Calculated properties

* Mn3Fe7Ni2Pd2 (P4mm): r2SCAN (remark: doubtful: the result may owe much to the strain of another method's geometry) net moment 2.23 μB per atom
* PdCr2S6 (#162), pressurized to 2 GPa: PBEsol+SOC net moment 0.49 μB per atom
* Mn2TaHf (#65): PBEsol net moment 0.10 μB per atom
* SnNiPtMn (#216), pressurized to 4 GPa: WC net moment 0.99 μB per atom
* Ni3Pt4Cu (P4/mmm), at 10 GPa: LDA net moment 0.28 μB per atom
* In5Ru4Fe (#123), pressurized to 2.5 GPa: r2SCAN net moment 0.25 μB per atom
* WMn3O6 (#148), [11-20] axis strained uniaxially by -1%: TASK (remark: not the ground state) net moment 1.50 μB per atom
* CrNi3S6 (R-3), on the lattice of CrMn3S6: PBEsol net moment 0.17 μB per atom
* FeCo5 (#65), keeping the Cu5Fe lattice: OFR2 net moment 1.90 μB per atom
* Mg7MnO8 (P4/mmm), +1% uniaxial strain along [110], other dimensions held: PBEsol net moment 0.31 μB per atom
* MnCrB4 (P6/mmm): LDA net moment 0.35 μB per atom
* 2H delafossite CrCuO2, udud magnetic order: LDA+U net moment 0.00 μB per atom
* γ-MnS (#186), spin-parallel state: PBEsol+SOC net moment 2.45 μB per atom
* ScNdSb (#139): LDA (VWN) net moment 1.55 μB per atom
* Ga2ZnNi9 (#123): PBEsol net moment 0.23 μB per atom
* Co2Mg4YSr (#38), keeping the SrYMg4Pt2 lattice: HSE06 net moment 0.41 μB per atom